Calculated properties

MgSc3Pt2 (space group Pmc21), neutral missing Pt atom (next to 4 Mg and 5 Sc), 24-atom cell / r²SCAN+D3(BJ) / density of states within about 0.4 eV of the Fermi energy: 0.843 states/eV per atom
Fe4Pt2Ni (space group I4mm) / r²SCAN-L / density of states within about 0.4 eV of the Fermi energy: 0.875 states/eV per atom / spin polarization near the Fermi level: -21.39 % / largest atomic spin magnetic moment: 2.842 Bohr magnetons
VRu3Si2 (space group P4/mmm), neutral missing Ru atom (14-fold site), 24-atom cell / HSE06 hybrid DFT / density of states within about 0.4 eV of the Fermi energy: 0.269 states/eV per atom / spin polarization near the Fermi level: 23.15 % / total spin magnetic moment of the cell: 3.699 Bohr magnetons / largest atomic spin magnetic moment: 1.112 Bohr magnetons
SbTe5 (space group P2/m), neutral missing Te atom (next to 6 Te), 48-atom cell / DFT (PBEsol) / density of states within about 0.4 eV of the Fermi energy: 0.525 states/eV per atom
Ca2AuGa (space group P4/mmm) / DFT (PBEsol) / density of states within about 0.4 eV of the Fermi energy: 0.562 states/eV per atom
CaPd4In2Sn (space group R-3m) / HSE12s / density of states within about 0.4 eV of the Fermi energy: 0.277 states/eV per atom
Ca4ZnAl (space group P4/mmm), neutral Al-on-Zn antisite, 24-atom cell / r2SCAN meta-GGA / density of states within about 0.4 eV of the Fermi energy: 0.655 states/eV per atom
WMo2Ru5 (space group Fmm2), neutral W-on-Ru antisite (site 1 of 3), 32-atom cell / rev-vdW-DF2 / density of states within about 0.4 eV of the Fermi energy: 0.924 states/eV per atom
Ni2AuSe3 (space group P-3m1), Pt on the Ni site (6-fold site), 1 in 12 / HSE06 hybrid DFT / density of states within about 0.4 eV of the Fermi energy: 0.161 states/eV per atom
Fe4CoAl2 (space group R-3m) / DFT-LDA / density of states within about 0.4 eV of the Fermi energy: 0.938 states/eV per atom / spin polarization near the Fermi level: -3.27 % / largest atomic spin magnetic moment: 2.158 Bohr magnetons
Zr3Ti3Sn2Si (space group P-62m) / DFT (PBEsol) / density of states within about 0.4 eV of the Fermi energy: 0.660 states/eV per atom
Ni6AlCu (space group C2/m) / N12 / density of states within about 0.4 eV of the Fermi energy: 1.307 states/eV per atom / spin polarization near the Fermi level: -19.98 % / largest atomic spin magnetic moment: 0.248 Bohr magnetons
MoPt2Si3 (space group Pmc21), Sn on the Si site (next to 1 Mo, 5 Pt and 2 Si), 1 in 12 / r2SCAN meta-GGA / density of states within about 0.4 eV of the Fermi energy: 0.203 states/eV per atom
La2YGaN (space group P4/mmm), neutral missing N atom, 30-atom cell / r2SCAN meta-GGA / density of states within about 0.4 eV of the Fermi energy: 0.612 states/eV per atom
CrMnAl (space group I4mm), Nb on the Cr site, 1 in 9 / r²SCAN+rVV10 / density of states within about 0.4 eV of the Fermi energy: 0.587 states/eV per atom
Pt4Pd7Ni (space group P-3m1), Co on the Pd site (site 3 of 4), 14.3% Co / WC (remark: doubtful: the run may have ended in a false, metastable or unconverged electronic or spin state) / density of states within about 0.4 eV of the Fermi energy: 1.795 states/eV per atom / total spin magnetic moment of the cell: 0.000 Bohr magnetons / largest atomic spin magnetic moment: 0.000 Bohr magnetons
Cr5Pt3 (space group Cmmm), Al on the Pt site (next to 8 Cr and 4 Pt), 1 in 12 / r2SCAN meta-GGA (remark: doubtful: the run may have ended in a false, metastable or unconverged electronic or spin state) / density of states within about 0.4 eV of the Fermi energy: 0.825 states/eV per atom / spin polarization near the Fermi level: 36.17 % / total spin magnetic moment of the cell: 28.99 Bohr magnetons / largest atomic spin magnetic moment: 2.924 Bohr magnetons
HfMnPd6 (space group P4/mmm), neutral Mn vacancy, 32-atom cell / DFT (PBEsol) / density of states within about 0.4 eV of the Fermi energy: 0.788 states/eV per atom / spin polarization near the Fermi level: 8.51 % / total spin magnetic moment of the cell: 12.25 Bohr magnetons / largest atomic spin magnetic moment: 3.984 Bohr magnetons
Hf3Cu (space group P4/mmm), Mo on the Hf site (13-fold site), 1 in 24 / DFT (PBEsol) / density of states within about 0.4 eV of the Fermi energy: 0.891 states/eV per atom
Zr8Bi (space group I4/mmm), neutral missing Zr atom (next to 1 Bi and 11 Zr), 27-atom cell / HSE12 / density of states within about 0.4 eV of the Fermi energy: 0.770 states/eV per atom
RuCuSn4 (space group Fmmm) / HSE06 hybrid DFT / density of states within about 0.4 eV of the Fermi energy: 0.310 states/eV per atom
W2B (tungsten hemiboride) (space group I4/mcm), Fe on the W site, 6.25% Fe / HSE06 hybrid DFT / density of states within about 0.4 eV of the Fermi energy: 0.375 states/eV per atom / spin polarization near the Fermi level: -2.81 % / total spin magnetic moment of the cell: 2.583 Bohr magnetons / largest atomic spin magnetic moment: 3.072 Bohr magnetons
Th2Al2C3 (space group Pnnm), La on the Th site, 1 in 8 / HSE06 hybrid DFT / density of states within about 0.4 eV of the Fermi energy: 0.145 states/eV per atom
TaSi2 (tantalum disilicide) (space group P3212), Sb on the Si site, 1 in 18 / TASK / density of states within about 0.4 eV of the Fermi energy: 0.263 states/eV per atom
Ru3RhAl4 (space group I4/mmm) / HISS / density of states within about 0.4 eV of the Fermi energy: 0.343 states/eV per atom
CaMgSn6 (space group P4/mmm) / HSE06 hybrid DFT / density of states within about 0.4 eV of the Fermi energy: 0.397 states/eV per atom
Ti2IrO5 (space group C2/m) / r2SCAN meta-GGA / density of states within about 0.4 eV of the Fermi energy: 0.300 states/eV per atom / spin polarization near the Fermi level: 82.00 % / largest atomic spin magnetic moment: 0.483 Bohr magnetons
Co2AlSi2 (space group P-3m1), Ru on the Al site, 1 in 6 / r²SCAN+rVV10 / density of states within about 0.4 eV of the Fermi energy: 0.348 states/eV per atom / spin polarization near the Fermi level: -6.90 % / total spin magnetic moment of the cell: 3.135 Bohr magnetons / largest atomic spin magnetic moment: 1.450 Bohr magnetons
MgScMoO4 (space group Imma), Ta on the Mo site, 25% Ta / mTASK / density of states within about 0.4 eV of the Fermi energy: 0.321 states/eV per atom
Pt3Se4Te2 (space group R3), As on the Te site (site 2 of 2), 1 in 8 / DFT-LDA / density of states within about 0.4 eV of the Fermi energy: 0.318 states/eV per atom
Hf3SSeTe4 (space group P3m1), neutral missing Hf atom (next to 3 S), 36-atom cell / r²SCAN+rVV10 (remark: doubtful: the cell, or its vacuum, may be too small for this result) / density of states within about 0.4 eV of the Fermi energy: 0.181 states/eV per atom
Ti5Se4 (space group I4/m), C on the Se site, 1 in 12 / r2SCAN meta-GGA / density of states within about 0.4 eV of the Fermi energy: 0.765 states/eV per atom